Calculated properties

r²SCAN+rVV10 gives a (111)-oriented AlCuEr<sub>2</sub> surface in P4/mmm, no. 123 a vacuum work function of 3.6 eV.
PBEsol gives Cr<sub>3</sub>Ge in Pm-3n, no. 223 a formation energy of -0.2 eV/atom.
r2SCAN gives V<sub>2</sub>HgO<sub>6</sub> in Pbcn, no. 60 a density of 6.46 g/cc, an E<sub>hull</sub> (compound itself excluded from the hull) of 28 meV per atom and a cohesion energy of 5.01 eV/atom.
r2SCAN gives AgSr<sub>2</sub>Ge<sub>3</sub> in Fmmm, no. 69 a modulus of elasticity in shear of 39 GPa and a modulus of elasticity in tension of 94 GPa.